Al7BN8 [#8], Er_Al defect, alloy with ordered site occupancy, 4b crystallographic site with 4 adjacent nitrogen atoms, 1.90 Å away on average / hybrid DFT (HSE06) (remark: this charge state isn't settled) / distance from the Er atom to its nearest neighbour, N (charge -2) 2.17 Å / displacement of the Er atom from the lattice site (charge -2) 0.17 Å
Al3YN4 [#8], Er_Al defect, ordered alloy, Wyckoff position 2a, coordinated by 4 N at an average distance of 1.96 Å / DD-RSH-CAM (remark: this charge state isn't settled) / distance from the Er atom to its nearest neighbour, N (charge +1) 2.19 Å / displacement of the Er atom from the lattice site (charge +1) 0.06 Å / distance from the Er atom to its nearest neighbour, N (charge 0) 2.21 Å / displacement of the Er atom from the lattice site (charge 0) 0.09 Å